Simulation summary

| compound | space group | case | functional | remark | result |
|---|---|---|---|---|---|
| GaV$_2$Ti$_2$S$_8$(110) surface | Imm2 | film 4.8 angstroms in thickness | HSE | - | magnetic moment 0.38 μ_B/atom |
| PtCo$_2$Fe(110) surface | P4mm | film 7.4 angstroms in thickness | GGA-PBEsol | - | magnetic moment 1.66 μ_B/atom |
| SrAs | Immm | (100) surface, 13.7 Å film | HISS | - | ionization energy 3.18 eV |
| MgScPd4Sn2 | R-3m | - | rev-vdW-DF2 | - | electronic DOS in a window of about ±0.4 eV centered on the Fermi energy 0.426 states/eV per atom |
| TiBaO$_3$ | C222$_1$ | Br at the O position (site 5 of 5), 1 in every 18 substituted | GGA-PBEsol | - | ΔE$_{sub}$ 4.07 eV |
| TiCoNiZn | F-43m | Pd substituting for Co, 1 in 8 | GGA-PBEsol | - | ΔE$_{sub}$ -0.33 eV |
| ThOHCl | R$\bar{3}$m | - | rVV10 | without LO-TO splitting | ω$_{max}$(Γ) 1284 cm⁻¹ |
| Co$_4$Mo | C2/m | - | r²SCAN | - | electronic DOS in a window of about ±0.4 eV centered on the Fermi energy 0.852 states/eV per atom; spin polarisation near the Fermi level -60.98 %; largest on-site spin moment 1.567 μ_B; Poisson's ratio ν$_H$ in the Hill approximation 0.298; polycrystalline longitudinal sound velocity 5.352 km s⁻¹; polycrystalline transverse sound velocity 2.873 km s⁻¹ |